Computed values

low-density a-InGaZnO4 (ρ = 5.24 g/cm³), O atom (bonded to 1 Ga and 2 Zn; 2.94 Å from the defect) at an O vacancy holding one H (charge +1; as H on metal; the missing O was bonded to 2 Ga and 1 Zn; nearest metals Ga at 1.8 Å, Ga at 1.9 Å, Zn at 2.6 Å, Zn at 3.0 Å and Zn at 3.2 Å)
functional: r2SCAN
remark: such values missed their lab check; a learned potential made the glass
¹⁷O NMR quadrupolar coupling parameter C_Q: 3.50 MHz
quadrupolar asymmetry: 0.18